Relaxed structures from a DFT study of ZrN (Fm-3m); in shear on (110) along [1-10]

They can include metastable forms, forms that only their symmetry keeps from distorting, and reference structures, such as a clean host or a free molecule. Many lattices were held, and may come from another functional.

The crystal (ZrN), relaxed in r2SCAN with its shear strain held at 1.4% and its other strains free:
{"group": "C2/m", "cell": {"a": 4.555, "b": 4.586, "c": 3.243, "beta": 134.59}, "sites": [["N", "2b", 0, 0.5, 0], ["Zr", "2a", 0, 0, 0]]}

The crystal (ZrN), relaxed in r2SCAN with its shear strain held at 3.5% and its other strains free:
{"group": "C2/m", "cell": {"a": 4.511, "b": 4.586, "c": 3.244, "beta": 133.94}, "sites": [["N", "2b", 0, 0.5, 0], ["Zr", "2a", 0, 0, 0]]}

The crystal (ZrN), relaxed in r2SCAN with its shear strain held at 7% and its other strains free:
{"group": "C2/m", "cell": {"a": 4.449, "b": 4.582, "c": 3.247, "beta": 132.75}, "sites": [["N", "2b", 0, 0.5, 0], ["Zr", "2a", 0, 0, 0]]}

The crystal (ZrN), relaxed in r2SCAN with its shear strain held at 10.5% and its other strains free:
{"group": "C2/m", "cell": {"a": 4.399, "b": 4.576, "c": 3.251, "beta": 131.42}, "sites": [["N", "2b", 0, 0.5, 0], ["Zr", "2a", 0, 0, 0]]}

The crystal (ZrN), relaxed in r2SCAN with its shear strain held at 14% and its other strains free:
{"group": "C2/m", "cell": {"a": 4.362, "b": 4.567, "c": 3.25, "beta": 129.87}, "sites": [["N", "2b", 0, 0.5, 0], ["Zr", "2a", 0, 0, 0]]}

The crystal (ZrN), relaxed in r2SCAN with its shear strain held at 17.5% and its other strains free:
{"group": "C2/m", "cell": {"a": 4.34, "b": 4.552, "c": 3.251, "beta": 128.2}, "sites": [["N", "2b", 0, 0.5, 0], ["Zr", "2a", 0, 0, 0]]}

The crystal (ZrN), relaxed in r2SCAN with its shear strain held at 21% and its other strains free:
{"group": "C2/m", "cell": {"a": 4.327, "b": 4.533, "c": 3.26, "beta": 126.58}, "sites": [["N", "2b", 0, 0.5, 0], ["Zr", "2a", 0, 0, 0]]}

The crystal (ZrN), relaxed in r2SCAN with its shear strain held at 24.5% and its other strains free:
{"group": "C2/m", "cell": {"a": 4.321, "b": 4.513, "c": 3.27, "beta": 124.95}, "sites": [["N", "2b", 0, 0.5, 0], ["Zr", "2a", 0, 0, 0]]}

The crystal (ZrN), relaxed in r2SCAN with its shear strain held at 18.83% and its other strains free:
{"group": "C2/m", "cell": {"a": 4.334, "b": 4.544, "c": 3.254, "beta": 127.59}, "sites": [["N", "2b", 0, 0.5, 0], ["Zr", "2a", 0, 0, 0]]}

The crystal (ZrN), relaxed in PBEsol with its shear strain held at 1.4% and its other strains free:
{"group": "C2/m", "cell": {"a": 4.522, "b": 4.553, "c": 3.22, "beta": 134.59}, "sites": [["N", "2b", 0, 0.5, 0], ["Zr", "2a", 0, 0, 0]]}

The crystal (ZrN), relaxed in PBEsol with its shear strain held at 3.5% and its other strains free:
{"group": "C2/m", "cell": {"a": 4.48, "b": 4.552, "c": 3.221, "beta": 133.93}, "sites": [["N", "2b", 0, 0.5, 0], ["Zr", "2a", 0, 0, 0]]}

The crystal (ZrN), relaxed in PBEsol with its shear strain held at 7% and its other strains free:
{"group": "C2/m", "cell": {"a": 4.418, "b": 4.549, "c": 3.223, "beta": 132.72}, "sites": [["N", "2b", 0, 0.5, 0], ["Zr", "2a", 0, 0, 0]]}

The crystal (ZrN), relaxed in PBEsol with its shear strain held at 10.5% and its other strains free:
{"group": "C2/m", "cell": {"a": 4.368, "b": 4.544, "c": 3.224, "beta": 131.35}, "sites": [["N", "2b", 0, 0.5, 0], ["Zr", "2a", 0, 0, 0]]}

The crystal (ZrN), relaxed in PBEsol with its shear strain held at 14% and its other strains free:
{"group": "C2/m", "cell": {"a": 4.332, "b": 4.535, "c": 3.221, "beta": 129.75}, "sites": [["N", "2b", 0, 0.5, 0], ["Zr", "2a", 0, 0, 0]]}

The crystal (ZrN), relaxed in PBEsol with its shear strain held at 21% and its other strains free:
{"group": "C2/m", "cell": {"a": 4.3, "b": 4.502, "c": 3.23, "beta": 126.43}, "sites": [["N", "2b", 0, 0.5, 0], ["Zr", "2a", 0, 0, 0]]}

The crystal (ZrN), relaxed in PBEsol with its shear strain held at 24.5% and its other strains free:
{"group": "C2/m", "cell": {"a": 4.295, "b": 4.483, "c": 3.238, "beta": 124.77}, "sites": [["N", "2b", 0, 0.5, 0], ["Zr", "2a", 0, 0, 0]]}

The crystal (ZrN), relaxed in PBEsol with its shear strain held at 17.5% and its other strains free:
{"group": "C2/m", "cell": {"a": 4.312, "b": 4.519, "c": 3.222, "beta": 128.07}, "sites": [["N", "2b", 0, 0.5, 0], ["Zr", "2a", 0, 0, 0]]}

The crystal (ZrN), relaxed in RPBE with its shear strain held at 1.4% and its other strains free:
{"group": "C2/m", "cell": {"a": 4.587, "b": 4.619, "c": 3.266, "beta": 134.59}, "sites": [["N", "2b", 0, 0.5, 0], ["Zr", "2a", 0, 0, 0]]}

The crystal (ZrN), relaxed in RPBE with its shear strain held at 3.5% and its other strains free:
{"group": "C2/m", "cell": {"a": 4.544, "b": 4.618, "c": 3.268, "beta": 133.94}, "sites": [["N", "2b", 0, 0.5, 0], ["Zr", "2a", 0, 0, 0]]}

The crystal (ZrN), relaxed in RPBE with its shear strain held at 7% and its other strains free:
{"group": "C2/m", "cell": {"a": 4.482, "b": 4.615, "c": 3.271, "beta": 132.75}, "sites": [["N", "2b", 0, 0.5, 0], ["Zr", "2a", 0, 0, 0]]}

The crystal (ZrN), relaxed in RPBE with its shear strain held at 10.5% and its other strains free:
{"group": "C2/m", "cell": {"a": 4.432, "b": 4.608, "c": 3.276, "beta": 131.43}, "sites": [["N", "2b", 0, 0.5, 0], ["Zr", "2a", 0, 0, 0]]}

The crystal (ZrN), relaxed in RPBE with its shear strain held at 14% and its other strains free:
{"group": "C2/m", "cell": {"a": 4.396, "b": 4.598, "c": 3.277, "beta": 129.89}, "sites": [["N", "2b", 0, 0.5, 0], ["Zr", "2a", 0, 0, 0]]}

The crystal (ZrN), relaxed in RPBE with its shear strain held at 21% and its other strains free:
{"group": "C2/m", "cell": {"a": 4.365, "b": 4.559, "c": 3.299, "beta": 126.77}, "sites": [["N", "2b", 0, 0.5, 0], ["Zr", "2a", 0, 0, 0]]}

The crystal (ZrN), relaxed in RPBE with its shear strain held at 24.5% and its other strains free:
{"group": "C2/m", "cell": {"a": 4.359, "b": 4.539, "c": 3.314, "beta": 125.21}, "sites": [["N", "2b", 0, 0.5, 0], ["Zr", "2a", 0, 0, 0]]}

The crystal (ZrN), relaxed in RPBE with its shear strain held at 17.5% and its other strains free:
{"group": "C2/m", "cell": {"a": 4.376, "b": 4.579, "c": 3.284, "beta": 128.3}, "sites": [["N", "2b", 0, 0.5, 0], ["Zr", "2a", 0, 0, 0]]}
